Q: What does r2SCAN meta-GGA give for GaRuNbO6 (gallium ruthenium niobium oxide) (P-1, No. 2)?
A: The D_calc is 6.27 g/cm3, the energy above the lowest-energy combination of other phases is 14 meV atom⁻¹, the E_coh is 5.72 eV atom⁻¹ and the density of states at the Fermi level is 0.17 per eV per atom.

Task: estimate the r2SCAN+rVV10 result for YAu4P2F (Pm, No. 6).
Answer: D_calc 10.97 g/cm3, energy above the lowest-energy combination of other phases 127 meV atom⁻¹, E_coh 4.43 eV atom⁻¹ and density of states at the Fermi level 0.19 per eV per atom

Task: estimate the DFT (PBEsol) result for Sr2FeGaAsO3 (P4/nmm, No. 129).
Answer: D_calc 5.99 g/cm3, energy above the lowest-energy combination of other phases 4 meV atom⁻¹ and density of states at the Fermi level 0.07 per eV per atom

Q: What does r2SCAN+U+rVV10 give for La2NiHfO6 (lanthanum nickel hafnium oxide) (P2_1/c, No. 14)?
A: The D_calc is 7.83 g/cm3.

Q: What does DFT (PBEsol) give for NaFe4N4 (sodium iron nitride) (I4/m, No. 87)?
A: The D_calc is 5.91 g/cm3, the energy above the lowest-energy combination of other phases is 65 meV atom⁻¹ and the density of states at the Fermi level is 0.62 per eV per atom.

Q: What does r2SCAN meta-GGA give for Y2CuTe4 (yttrium copper telluride) (Fd-3m, No. 227)?
A: The D_calc is 5.53 g/cm3, the energy above the lowest-energy combination of other phases is 89 meV atom⁻¹, the E_coh is 4.18 eV atom⁻¹ and the density of states at the Fermi level is 0.40 per eV per atom.

Task: estimate the r2SCAN meta-GGA result for Ag5Au3Si2 (silver gold silicide) (Cmcm, No. 63).
Answer: D_calc 10.82 g/cm3, energy above the lowest-energy combination of other phases 29 meV atom⁻¹, E_coh 3.42 eV atom⁻¹ and density of states at the Fermi level 0.24 per eV per atom

Q: What does r2SCAN meta-GGA give for the Sr-Zn-Sn compound SrZnSn5 (Cc, No. 9)?
A: The D_calc is 5.51 g/cm3, the energy above the lowest-energy combination of other phases is 73 meV atom⁻¹ and the E_coh is 2.99 eV atom⁻¹.

Task: estimate the r2SCAN meta-GGA result for AuGeN (R-3m).
Answer: D_calc 10.76 g/cm3, energy above the lowest-energy combination of other phases 127 meV atom⁻¹ and E_coh 4.00 eV atom⁻¹

Task: estimate the r2SCAN+rVV10 result for Zn3SnSe5 (zinc tin selenide) (P2_1, No. 4).
Answer: D_calc 5.31 g/cm3, energy above the lowest-energy combination of other phases 28 meV atom⁻¹ and E_coh 3.12 eV atom⁻¹

Task: estimate the r2SCAN meta-GGA result for Sr3MoTe5 (strontium molybdenum telluride) (Pma2, No. 28).
Answer: D_calc 5.31 g/cm3, energy above the lowest-energy combination of other phases 62 meV atom⁻¹ and E_coh 3.88 eV atom⁻¹

Task: estimate the r2SCAN meta-GGA result for ZrWMoO7 (zirconium tungsten molybdenum oxide) (P-1, No. 2).
Answer: D_calc 6.73 g/cm3, energy above the lowest-energy combination of other phases 33 meV atom⁻¹, E_coh 6.57 eV atom⁻¹ and density of states at the Fermi level 0.06 per eV per atom